Calculated properties

1. gas-phase dissociation Cr(CO)4(SMe2)⁻ → Cr(CO)3(SMe2)⁻ + CO: ωB97M-V//ωB97X-D3(BJ) (remark: not checked against measurements; the double hybrid and the other functionals disagree) 0 K dissociation energy 1.90 eV
2. gas-phase dissociation ZrCl3(dmae)⁺ (rearranged) → ZrCl2(dmae)⁺ + Cl, dmae: 2-dimethylaminoethoxo: ωB97M-V//ωB97X-D3(BJ) (remark: not checked against measurements) 0 K dissociation energy 2.23 eV